{"formula": "trigonal Si2CGe(11-20) slab", "sg": "P3m1, no. 156", "case": "3.4 Å thick film", "xc": "DFT (r2SCAN)", "remark": "doubtful: it includes the strain energy of another functional's geometry", "γ_surf [J/m2]": 0.41}
{"formula": "rocksalt ZrN(001) slab", "case": "18.2 Å thick film", "xc": "DFT-PBE", "remark": "doubtful: it includes the strain energy of another functional's geometry", "γ_surf [J/m2]": 1.28}
{"formula": "Pd2GeSi", "sg": "P21", "case": "(100) surface, 4.9 Å film", "xc": "PET-MAD-S 1.6 (machine-learned potential)", "γ_surf [J/m2]": 0.71}
{"formula": "hexagonal CrP (chromium phosphide)", "sg": "P6_3/mmc, no. 194", "case": "(11-20)-oriented surface, 4.5 Å thick film", "xc": "DFT-PBE", "remark": "doubtful: it includes the strain energy of another functional's geometry", "γ_surf [J/m2]": 2.08}
{"formula": "rutile VO2(100) slab", "sg": "P4_2/mnm, no. 136", "case": "9.2 Å thick film", "xc": "MACE-MPA-0 (machine-learned potential)", "γ_surf [J/m2]": 0.78}
{"formula": "Sc2GaN3", "sg": "I4/mmm", "case": "(001) surface, 13.2 Å film", "xc": "DFT-PBEsol", "γ_surf [J/m2]": 1.07}
{"formula": "hexagonal Au2AgSn intermetallic", "sg": "P-6m2, no. 187", "case": "(11-20)-oriented surface, 6.2 Å thick film", "xc": "PBE+D3(BJ)", "remark": "doubtful: it includes the strain energy of another functional's geometry", "γ_surf [J/m2]": 1.02}
{"formula": "orthorhombic YSc2N3 (yttrium scandium nitride)", "sg": "Immm, no. 71", "case": "(010)-oriented surface, 7.0 Å thick film", "xc": "PET-MAD-S 1.6 (machine-learned potential)", "γ_surf [J/m2]": 1.27}
{"formula": "tetragonal LaPd2Sb2 (lanthanum palladium antimonide)", "sg": "P4/nmm, no. 129", "case": "(100)-oriented surface, 7.1 Å thick film", "xc": "PET-MAD-S 1.6 (machine-learned potential)", "γ_surf [J/m2]": 0.82}
{"formula": "orthorhombic GaAlAs2 (gallium aluminum arsenide)", "sg": "Pmc2_1, no. 26", "case": "(010)-oriented surface, 20.8 Å thick film", "xc": "PBEsol+D3(BJ)", "remark": "doubtful: it includes the strain energy of another functional's geometry", "γ_surf [J/m2]": 0.97}
{"formula": "rhombohedral W4Cr intermetallic", "sg": "R-3m, no. 166", "case": "(0001)-oriented surface, 13.5 Å thick film", "xc": "r2SCAN+rVV10", "remark": "doubtful: it includes the strain energy of another functional's geometry", "γ_surf [J/m2]": 4.36}
{"formula": "orthorhombic PtSi", "sg": "Pnma", "case": "(010) surface, 5.4 Å film", "xc": "DFT-PBE", "remark": "doubtful: it includes the strain energy of another functional's geometry", "γ_surf [J/m2]": 1.55}